Computed values

compound	case	method	remark	result
β-Si3N4(0001) with surface group densities of 6.0 nm⁻² for NH2 and 6.0 nm⁻² for NH	etch step (*N)TiF3 + HCl(g) → *NH + TiClF3(g) (HCl breaking the last Ti-N back bond; once the site has reacted with 2 HF; Ti in place of the reacting Si atom; the site also has a dative bond to *NH; the site also has a dative bond to *NH2), 1.50 nm² cell	r²SCAN+rVV10	the reference surface relaxed to a lower form	Ti-Cl distance at the transition state (a bond that the reaction forms) 2.60 Å; N-H distance at the transition state (a bond that the reaction forms) 2.11 Å; scissile Cl–H bond length in the transition structure 1.36 Å; Ti-N distance at the transition state (a bond that the reaction breaks, shortest of 3) 2.09 Å; Ti-N distance at the transition state (a bond that the reaction breaks, longest of 3) 4.10 Å
NH2 on graphite(0001)	coverage 0.77 per nm², intact	r²SCAN+rVV10	not checked against measurements	adsorption energy, negative when adsorption is favourable -0.16 eV
dissociation of adsorbed Si3H8 into adsorbed SiH3SiH2 and SiH3 on the Si-terminated (112) surface of tetragonal WSi2 carrying 8.0 Cl atoms per nm²	1.24 nm² cell	r²SCAN+rVV10//rev-vdW-DF2	the same calculation in rev-vdW-DF2 missed its lab check on clean surfaces' barriers; the layer has a lower arrangement that the search missed; the surface itself rearranges; counts from the reactant's rearranged layer; the top may be too high, as its layer is in a higher form than the reactant's; may include a further rebuilding of the surface	apparent activation energy relative to the gas-phase reactant 1.62 eV; ΔE_a,app (covered − clean), with gas-phase reference states 1.71 eV
V_N + F near the Al2SiO5/GaN(0001) interface	0.8 Å into the GaN from interface 2, the N face, (000-1), of GaN against Al2SiO5	HSE06	one site in one model; includes a wider rearrangement of the stack; its depth differs with its charge; not checked against measurements	energy gained by moving F from an interstitial site 5.1 Å into GaN to the bound site, E_F at the conduction-band edge of GaN 3.31 eV
amorphous In-Ga-Zn oxide (In:Ga:Zn = 10:1:1)	O atom (bonded to 3 In and 1 Ga; 3.97 Å from the defect) at an O vacancy (charge +2; the missing O was bonded to 2 In and 1 Ga; nearest metals Ga at 1.3 Å, In at 2.4 Å, In at 2.5 Å, Zn at 2.9 Å and In at 3.3 Å)	r2SCAN	such values missed their lab check; a learned potential made the glass; includes a lasting rearrangement of the glass	¹⁷O quadrupolar coupling constant C_Q 1.92 MHz; asymmetry parameter of the nuclear quadrupole interaction 0.81
Ti diffusion in the fcc Rh matrix, away from grain boundaries	-	RPBE	the same calculation in r2SCAN missed its lab check	substitutional titanium energy relative to the most stable titanium state there 0.00 eV; energy difference between the substitutional Ti–vacancy pair on Rh sites and the most stable state of Ti there 1.62 eV
a-GeS2	reaction S-S + HCl → S-Cl + H-S of one molecule with one S-S bond, at one 2.06 Å bond picked for a low product, with the attacked S bonded to 1 S and 1 Ge, and the leaving S to 1 S and 1 Ge at an angle of 114° to the bond	r²SCAN+rVV10	not checked against measurements; a learned potential made the glass	pre-reactive complex energy relative to the separated reactants (free molecule and empty glass) -0.45 eV
reactant complex of the gas-phase ligand exchange Ru(acac)2(CO)2 + BH3 → RuH(acac)(CO)2 + BH2OC(CH3)(CHC(CH3)(O))	singlet; acac: acetylacetonate	ωB97X-D3(BJ)	-	ΔS with respect to the free reactants at 298 K and 1 bar -154.8 J/(mol K); Hirshfeld partial charge summed over the first reactant's atoms 0.39 e